- tungstenite (WS2) in P6_3/mmc, defect pair of a C-for-S substitution and a Mo-for-W substitution, 2H polytype, experimental lattice constants, charge state 0: r²SCAN (remark: such values missed their lab check, which had only other elements) initial-state S 2p binding-energy shift from the perfect crystal (one atom 2.3 Å from the defect's centre) -0.05 eV, initial-state W 4f binding-energy shift from the perfect crystal (mean over 2 atoms 2.4 Å from the defect's centre) -0.21 eV, initial-state S 2p binding-energy shift from the perfect crystal (mean over 2 atoms 2.6 Å from the defect's centre) -0.08 eV, initial-state S 2p binding-energy shift from the perfect crystal (mean over 2 atoms 3.2 Å from the defect's centre) -0.10 eV, initial-state W 4f binding-energy shift from the perfect crystal (mean over 2 atoms 3.3 Å from the defect's centre) -0.04 eV, initial-state S 2p binding-energy shift from the perfect crystal (one atom 3.4 Å from the defect's centre) -0.04 eV